First-principles data

1. amorphous SiO₂ with 4.1 OH/nm², bis(cyclopentadienyl)dihydridomolybdenum adsorbed on a full inhibitor layer of (dimethylamino)trimethylsilane (bound by SiMe3(NMe2) + H* → SiC3H9* + C2H7N; 2.8 per nm²), less one molecule per cell,, 1.45 nm² cell: rev-vdW-DF2//r2SCAN+rVV10 (remark: not checked against measurements; one patch of a glass that a learned potential made; the slab has a lower form) molecular adsorption energy, E(surface + molecule) − E(surface) − E(molecule) -0.67 eV